Formula, Space group, Case, Method, Remark, Theoretical band gap [eV]
CuSiAsS(11-20) slab, #160, t_film = 5.6 Å, HISS, -, 0.00
CaPb2Te3, P-3m1, -, LDA, -, 1.03
SrNiF6(11-20) slab, #166, t_film = 7.1 Å, HISS, -, 5.09
SrPd4Si2(001) slab, #136, t_film = 3.8 Å, HSE, -, 0.00
GaB2As2Sb(100) slab, #44, t_film = 5.3 Å, mBEEF, -, 0.00
LiTl, Pm-3m, "(110) surface, 21.7 Å film", HISS, -, 0.00
Ca4FeO5(100) slab, #87, t_film = 11.0 Å, HSE, -, 2.00
EuPtGe3(100) slab, #107, t_film = 8.9 Å, optPBE-vdW, -, 0.00
CuBSSe, Cc, "(010) surface, 10.8 Å film", HISS, -, 2.73
MgTaRh2, I4/mmm, "(100) surface, 4.2 Å film", HSE, -, 0.00
AgInZrTe3(010) slab, #11, t_film = 10.2 Å, GGA-PBEsol, -, 0.00
CaYIr, -, "(110) surface slab, ~7 Å thick", GGA-PBEsol, doubtful: the gap is so narrow that the bands may be crossed or inverted, 0.10